splitting of adsorbed dimethyl(cyclopentadienyl)aluminium into methyl(cyclopentadienyl)aluminium and CH$_{3}$, all adsorbed, on the mixed Al/Ni termination of NiAl(110)
functional: optB88-vdW//rev-vdW-DF2
remark: the same calculation in rev-vdW-DF2 missed its lab check; an adsorbate's ring lies on the surface, and has nearly left its metal
E$_{a}$ from the adsorbed reactant: 0.16 eV

the reaction Ru(CH2CHCHCH2)(PhEt)* → Ru(cyclo[C(CHCH3)CHCHCHCHCH])(CH2CHCHCH2)* + H* on Ru(0001) precovered with 3.8 NH per nm², 1.59 nm² cell, PhEt: ethylbenzene
functional: RPBE//rev-vdW-DF2
remark: a bond is so stretched that an adsorbate may be little more than its pieces; the reactant is unbound in this method, so this means little
E$_{a}$ from the adsorbed reactant: 0.75 eV

CH$_{3}$OH* → CH$_{2}$OH* + H* on Mo(110) precovered with 10.7 O/nm², 1.12 nm² of surface per periodic cell
functional: rev-vdW-DF2
remark: this method missed its lab check on clean surfaces' barriers; the layer has a lower arrangement that the search missed
E$_{a}$ from the adsorbed reactant: 1.16 eV
transition-state destabilisation relative to the clean surface, both energies referenced to the gas (positive = less stable): 0.28 eV

elementary step Pt(C$_{2}$H$_{5}$)F$_{5}$* + * → Pt(C$_{2}$H$_{4}$)F$_{5}$* + H* on Pt(111)
functional: optB88-vdW//rev-vdW-DF2
remark: the same calculation in rev-vdW-DF2 missed its lab check; further bonds break past the saddle
E$_{a}$ from the adsorbed reactant: 1.09 eV